Q: What does r²SCAN give for MoNbAs3 in C2/m (biaxial ε∥ = -0.8%, (100) plane)?
A: The lattice constant a is 13.90 Å, the lattice constant b is 3.277 Å, the lattice constant c is 9.968 Å, the density is 7.517 g/cm³, the mean distance to the nearest neighbour is 2.522 Å and the shortest distance from Mo to its first shell of neighbours is 2.502 Å.

Q: What does HSE give for Mo2As3 in C2/m (+1.6% biaxial strain in the (001) plane)?
A: The calculated band gap is 0.0 eV.